First-principles data

* 400 °C-annealed ZnTe with a CdTe content of 10% and phosphorus doping of 10^19 cm⁻³ (growth conditions: 750 °C, anion share 0.15, 10^0 bar hydrogen): our DFT code (r2SCAN) log10 of the hole concentration in cm⁻³ 19.00, acceptor transition level relative to the VBM 0.0452 eV, log₁₀ of the charge carried by compensating defects in e per cm³ 13.11, supersaturation Δμ -0.502 eV
* SnS:Li (10% SnSe, [Li] = 10^17 cm⁻³, growth temperature 400 °C, anion share 1): our DFT code (r2SCAN) log10 of the hole concentration in cm⁻³ 19.78
* annealed Ga-doped Ge (Ga content 10^19.92 cm⁻³, growth temperature 720 °C, hydrogen pressure during growth 10^−1 bar, annealing temperature 300 °C): VASP (PBEsol with hybrid band edges) log10 of the hole concentration in cm⁻³ 19.92, acceptor transition level relative to the VBM 0.00817 eV, log₁₀ of the charge carried by compensating defects in e per cm³ 12.18, supersaturation Δμ -0.353 eV
* Al-doped 4H-SiC (10^20.2 cm⁻³) grown at 1600 °C with an anion share of 1: VASP (PBEsol) log10 of the hole concentration in cm⁻³ 19.77, log₁₀ of the charge carried by compensating defects in e per cm³ 16.05, supersaturation Δμ 0.0584 eV
* MoS₂ (dopant: Nb, doping density: 10^20.55/cm³, growth: 1100 °C at anion share 0.8): our DFT code (r2SCAN) log10 of the hole concentration in cm⁻³ 20.55, acceptor transition level relative to the VBM 0.0980 eV, supersaturation Δμ -0.246 eV
* beryllium-doped c-BN grown at 1700 °C (anion share 1) with a doping level of 10^19.5 cm⁻³: our DFT code (r2SCAN) log10 of the hole concentration in cm⁻³ 18.99, acceptor transition level relative to the VBM 0.174 eV, supersaturation Δμ -0.240 eV
* Si with 30% Ge, doped with 10^15.4 cm⁻³ Zn, grown at 700 °C: our DFT code (r2SCAN) log10 of the hole concentration in cm⁻³ 15.52, supersaturation Δμ -0.0610 eV
* GaAs, doped with 10^20.7 cm⁻³ Be and 10^18.2 cm⁻³ Te, grown at 900 °C with anion share 0.77: VASP (PBEsol) log10 of the hole concentration in cm⁻³ 20.70, log10 dopant solubility [cm^-3] 20.84, supersaturation Δμ -0.110 eV
* (B, Sn)-codoped Si (N_B = 10^20.12 cm⁻³, N_Sn = 10^19.1 cm⁻³, T_growth = 800 °C): VASP (PBEsol) log10 of the hole concentration in cm⁻³ 20.12, log10 dopant solubility [cm^-3] 19.46, supersaturation Δμ 0.203 eV
* GaSe, doped with 10^17 cm⁻³ Cd, grown at 750 °C with anion share 1: HSE06 defect energies in mass action log10 of the hole concentration in cm⁻³ 15.79, log₁₀ of the charge carried by compensating defects in e per cm³ 14.04, log10 dopant solubility [cm^-3] 16.74, supersaturation Δμ 0.0967 eV
* CuI:Li (20% CuBr, [Li] = 10^16.5 cm⁻³, growth temperature 240 °C, anion share 0.81): HSE (33% exact exchange) defect energies in mass action log10 of the hole concentration in cm⁻³ 19.93
* InP, doped with 10^19.25 cm⁻³ Mg, grown at 1000 °C with anion share 0.65: HSE (33% exact exchange) defect energies in mass action log10 of the hole concentration in cm⁻³ 18.44, log10 dopant solubility [cm^-3] 19.80, supersaturation Δμ -0.0978 eV
* ZnTe (dopant: P, doping density: 10^19.3/cm³, growth: 1000 °C at anion share 0.23): our DFT code (r2SCAN) log10 of the hole concentration in cm⁻³ 19.30, supersaturation Δμ -0.624 eV
* WS2, doped with 10^20.6 cm⁻³ Ta, grown at 950 °C with anion share 0.3: our DFT code (r2SCAN) log10 of the hole concentration in cm⁻³ 20.60, supersaturation Δμ -0.0864 eV
* 400 °C-annealed GaAs with an InAs content of 50% and zinc doping of 10^19.85 cm⁻³ (growth conditions: 500 °C, anion share 0.7, 10^−1 bar hydrogen): VASP (PBEsol with hybrid band edges) log10 of the hole concentration in cm⁻³ 19.38, acceptor transition level relative to the VBM 0.0192 eV, log₁₀ of the charge carried by compensating defects in e per cm³ 19.26, supersaturation Δμ 0.0536 eV
* GaSb (dopant: Mg, doping density: 10^18.15/cm³, growth: 700 °C at anion share 0.45): VASP (PBEsol with hybrid band edges) log10 of the hole concentration in cm⁻³ 18.65, log₁₀ of the charge carried by compensating defects in e per cm³ 15.53, supersaturation Δμ -0.377 eV
* WSe₂ (dopant: Nb, doping density: 10^19/cm³, growth: 1100 °C at anion share 0.75): HSE06 defect energies with mass action log10 of the hole concentration in cm⁻³ 18.17, log10 dopant solubility [cm^-3] 21.03, supersaturation Δμ -1.20 eV
* GaP (dopant: Be, doping density: 10^18.3/cm³, growth: 900 °C at anion share 0): HSE (33% exact exchange) defect energies in mass action log10 of the hole concentration in cm⁻³ 18.18
* crystal of silicon grown at 720 °C with boron impurities at a density of 10^18 cm⁻³: HSE (25% exact exchange in Si, 33% in Ge) defect energies with mass action log10 of the hole concentration in cm⁻³ 17.95, log10 dopant solubility [cm^-3] 18.42, supersaturation Δμ -0.129 eV
* WS₂:Nb (12% WSe₂, [Nb] = 10^20.6 cm⁻³, growth temperature 1000 °C, anion share 0.75): HSE06 defect energies with mass action log10 of the hole concentration in cm⁻³ 20.60, supersaturation Δμ -0.00330 eV
* SnSe doped to 10^18 cm⁻³ with sodium, grown at 550 °C in 10^−2 bar of hydrogen with the anion chemical potential a fraction 1 of the way from the anion-poor to the anion-rich limit, and subsequently annealed at 250 °C: VASP (PBEsol with hybrid band edges) log10 of the hole concentration in cm⁻³ 19.22, log₁₀ of the charge carried by compensating defects in e per cm³ 14.6, supersaturation Δμ -0.530 eV
* lithium-doped CuI with a dopant concentration of 10^15.5 cm⁻³, grown at 350 °C with anion share 0.4 and a hydrogen partial pressure of 10^0 bar: VASP (PBEsol with hybrid band edges) (remark: hydrogen from H2 or its compound with the anion, whichever gives it the lower chemical potential) log10 of the hole concentration in cm⁻³ 18.59, acceptor transition level relative to the VBM 0.150 eV, log10 dopant solubility [cm^-3] 21.43, supersaturation Δμ -0.734 eV
* ZnTe (dopant: As, doping density: 10^17/cm³, growth: 1000 °C at anion share 0.5): our DFT code (r2SCAN) log10 of the hole concentration in cm⁻³ 18.58, acceptor transition level relative to the VBM 0.0447 eV, log10 dopant solubility [cm^-3] 20.23, supersaturation Δμ -1.22 eV
* Cu₂O (dopant: Mg, doping density: 10^20.5/cm³, growth: 1100 °C at anion share 0.65): our DFT code (r2SCAN) log10 of the hole concentration in cm⁻³ 20.40, acceptor transition level relative to the VBM 0.145 eV